First-principles data

CsRb2MgBr5 in Immm, (100) surface, 5.2 Å film by DFT-PBEsol => IP 5.4 eV
ScTeI in P3m1, trigonal, 2D sheet, 2-layer slab by rVV10 (remark: doubtful) => IP 4.6 eV
scheelite-type YVO4 in I41/a, (101) surface, 4.6 Å film by r2SCAN+rVV10 => IP 7.3 eV
Pd2Se3, sheet by hybrid DFT (HSE06) => IP 5.5 eV
RbTiSe₂ in C2/c, monoclinic, (001) face, film 5.5 angstroms in thickness by hybrid DFT (HSE06) => IP 5.3 eV
CaBi₂O₄ in R3̄m, rhombohedral, 2D sheet, 1L nanosheet by DFT (LDA) => IP 4.9 eV
RaMg₂S₃ in Immm, orthorhombic, (010) face, film 10.4 angstroms in thickness by DFT-PBEsol => IP 4.9 eV
Na2Li2PbSb2, (10-11) film, about 8 Å thick (on the ordered crystal's own axes), with In for the outermost Li by hybrid DFT (HSE06) => IP 4.4 eV
Ga3AlN2As2 in Cm, (010) surface, 8.9 Å film by hybrid DFT (HSE06) => IP 5.0 eV
La2Si2O7 in C2/m, (110) surface, 11.4 Å film by r2SCAN+D4 => IP 5.6 eV
Rb₂VSe₅ in C2, monoclinic, (001) face, film 9.8 angstroms in thickness by DFT-PBEsol (remark: not the ground state) => IP 4.2 eV
CsHO in Pnma, orthorhombic, (100) face, film 8.8 angstroms in thickness by DFT (LDA) => IP 3.9 eV
HgZnTe2 in I-42d, (110) surface, 13.4 Å film by r2SCAN+rVV10 => IP 5.2 eV
CdZnO₂ in Cmc2₁, orthorhombic, (010) face, film 12.6 angstroms in thickness by hybrid DFT (HSE06) => IP 6.1 eV
LiCaCoH₆ in F4̄3m, cubic, (110) face, film 7.1 angstroms in thickness by vdW-DF-C09 => IP 4.7 eV
CsK₂Br₃ in Immm, orthorhombic, (010) face, film 3.4 angstroms in thickness by DFT-PBEsol => IP 5.8 eV
YInSe₂ in R3m, rhombohedral, (112̄0) face, film 6.1 angstroms in thickness by DFT (LDA) => IP 4.7 eV
CdHg₄Te₅ in Imm2, orthorhombic, (100) face, film 6.9 angstroms in thickness by DFT (r2SCAN) (remark: doubtful: the cells may differ in a second way, such as a distortion that only some of them made, so their differences needn't come from the stated change) => IP 5.1 eV
YAgSSe in R3̄m, rhombohedral, (0001) face, film 10.9 angstroms in thickness by HISS => IP 7.1 eV
SnGe₃Se₃Te in Cm, monoclinic, (010) face, film 10.1 angstroms in thickness by hybrid DFT (HSE06) => IP 5.1 eV
CaSnF₆ in Fm3̄m, cubic, (001) face, film 4.2 angstroms in thickness by DFT (r2SCAN) => IP 9.4 eV
BaTaRhO₆ in P312, trigonal, (112̄0) face, film 5.3 angstroms in thickness by hybrid DFT (HSE06) => IP 7.2 eV
SrRuFeO₆ in P312, trigonal, (112̄0) face, film 5.0 angstroms in thickness by hybrid DFT (HSE06) => IP 7.1 eV
CuIrS₂, thin (112̄0)-oriented layer, approximately 14 Å thick, indexed in the ordered unit cell, with Rh on the outermost Ir sites by hybrid DFT (HSE06) => IP 5.8 eV
LaAgInGa in F4̄3m, cubic, (110) face, film 5.0 angstroms in thickness by r2SCAN+rVV10 => IP 3.4 eV
Ca₂AuBi in Fm3̄m, cubic, (110) face, film 5.3 angstroms in thickness by DFT-PBEsol => IP 3.2 eV
Sr₄PbS₅ in I4/m, tetragonal, (110) face, film 20.0 angstroms in thickness by OFR2 => IP 3.9 eV
AgBSe₂, thin (110)-oriented layer, approximately 8 Å thick, indexed in the ordered unit cell, with Te on the outermost Se sites by hybrid DFT (HSE06) => IP 5.7 eV
α-AgVO₃, (001) face, film 10.6 angstroms in thickness by r2SCAN+D3(BJ) => IP 7.1 eV
ScBi₄SbTe₉ in Cm, monoclinic, 2D sheet, 1L nanosheet by HSE06+D3(BJ) (remark: doubtful) => IP 5.7 eV
CaTiF₆ in Fm3̄m, cubic, (110) face, film 11.6 angstroms in thickness by HSE12s => IP 10.9 eV
YScInN₃ in P4/nmm, tetragonal, (001) face, film 13.9 angstroms in thickness by hybrid DFT (HSE06) => IP 3.7 eV